First-principles data

A neutral V_Al center in GaAlN₂ (gallium aluminum nitride) (P3m1, No. 156) (36-atom cell) was studied in revPBE+D3 (remark: doubtful), where its net spin moment of the cell equals 3 μB.

A neutral Al_P center (next to 2 Al and 2 Ga) in GaAl₅AsP₅ (Pmm2, No. 25) (24-atom cell) was studied in PBE+D3(BJ) (remark: doubtful: the moment doesn't fit the electron count, so bands are partly filled on this k-mesh), where its net spin moment of the cell equals 0.550 μB and its largest spin moment on one atom equals 0.054 μB.

A neutral Siᵢ center in GeSi₁₅ (P3m1, No. 156) (48-atom cell) was studied in revPBE (remark: doubtful), where its net spin moment of the cell equals 0.220 μB and its largest spin moment on one atom equals 0.030 μB.

Within PBE, a neutral V_Mg center in MgZn₂S₃ (magnesium zinc sulfide) (P3m1, No. 156) (24-atom cell) (remark: doubtful) is found to have a net spin moment of the cell of 0.382 μB and a largest spin moment on one atom of 0.206 μB.

Within PBEsol, an Ag_Zn center (site 4 of 4) in MgZn₂O₃ (magnesium zinc oxide) (P3m1, No. 156) (1 in 12) (remark: doubtful) is found to have a net spin moment of the cell of 0.084 μB and a largest spin moment on one atom of 0.023 μB.

A neutral V_Br center (next to 3 Li) in LiSbBr₄ (R3̄m, No. 166) (24-atom cell) was studied in PBEsol+D3(BJ) (remark: doubtful: the moment doesn't fit the electron count, so bands are partly filled on this k-mesh), where its net spin moment of the cell equals 0.552 μB and its largest spin moment on one atom equals 0.060 μB.

A Bi_Te center in wurtzite zinc telluride (1 in 18) was studied in PBEsol (remark: doubtful), where its net spin moment of the cell equals 0.470 μB and its largest spin moment on one atom equals 0.049 μB.

A neutral V_N center (next to 1 Ge and 3 Sn) in GeSn₅N₈ (F4̄3m, No. 216) (28-atom cell) was studied in LAK (remark: doubtful), where its net spin moment of the cell equals 0.481 μB and its largest spin moment on one atom equals 0.077 μB.

An In_Si center in wurtzite silicon carbide (1 in 18) was studied in PBEsol+D3 (remark: doubtful), where its net spin moment of the cell equals 0.075 μB and its largest spin moment on one atom equals 0.009 μB.

A neutral V_Al center in Na₂NiAlF₇ (sodium nickel aluminum fluoride) (Imma, No. 74) (44-atom cell) was studied in r²SCAN, where its net spin moment of the cell equals 5 μB and its largest spin moment on one atom equals 1.151 μB.

Within PBE, a neutral V_N center in GaScN₂ (gallium scandium nitride) (P4̄m2, No. 115) (32-atom cell) (remark: doubtful: the moment doesn't fit the electron count, so bands are partly filled on this k-mesh) is found to have a net spin moment of the cell of 0.778 μB and a largest spin moment on one atom of 0.041 μB.

A neutral V_N center (next to 1 Al and 3 Ga) in AlGa₂N₃ (aluminum gallium nitride) (Imm2, No. 44) (30-atom cell) was studied in PBEsol+D3, where its net spin moment of the cell equals 0.998 μB and its largest spin moment on one atom equals 0.237 μB.

Within r2SCAN+D3(BJ), a Cl_S center (site 1 of 2) in Ga₂SeS (R3m, No. 160) (1 in 8) (remark: doubtful: the moment doesn't fit the electron count, so bands are partly filled on this k-mesh) is found to have a net spin moment of the cell of 0.778 μB and a largest spin moment on one atom of 0.061 μB.

Within PBE0, a neutral Mg vacancy in rock-salt MgS (Fm-3m) (54-atom cell) (remark: doubtful) is found to have a net spin moment of the cell of 2 μB.

A N_O center (site 3 of 4) in ScInSi₂O₇ (C2, No. 5) (14.3% N) was studied in PBE, where its net spin moment of the cell equals 1 μB and its largest spin moment on one atom equals 0.475 μB.

Within PBE, a neutral Al vacancy (site 3 of 6) in GaAl6P5As2 (R3m) (42-atom cell) (remark: doubtful: the moment doesn't fit the electron count, so bands are partly filled on this k-mesh) is found to have a net spin moment of the cell of 2.075 μB and a largest spin moment on one atom of 0.237 μB.